First-principles data

Task: estimate the r2SCAN meta-GGA result for NaBaAgPbSe4 (space group I-4).
Answer: ΔE_f -0.99 eV atom⁻¹